Li2PtGa in F-43m, (110) surface by DFT-r2SCAN -> surface energy 1.00 J/m²
Zn7Cu16PbGe7SiS32 in P1, No. 1 by r²SCANh -> calculated band gap 1.03 eV
GePBr in Pnma, No. 62, Ge_P by the study of a defect (r²SCAN+rVV10, against HSE06's band edges) -> defect's formation energy in mid-gap, under the growth that favours it 1.18 eV
CrGaO4 in Cmcm, No. 63 by DFT-HSE06 -> formation energy -1.63 eV per atom
CuBaP in P2_13, No. 198 by DFT-HSE06 -> calculated least direct gap 1.73 eV
W2P in P4/nmm, No. 129, (001) surface plane, slab: large by DFT-r2SCAN -> adsorption energy of H2O by r2SCAN -0.10 eV, adsorption energy of NH3 by r2SCAN -0.09 eV, adsorption energy of H2O less that of NH3 by r2SCAN -0.010 eV
CdCuNaGeS4 in I-4, No. 82 by HSE06+D3 -> volume 21.2 Å³ per atom
PbTcO3 in C2221 by DFT-r2SCAN (remark: with spin-orbit coupling) -> energy above competing phases 72 meV/atom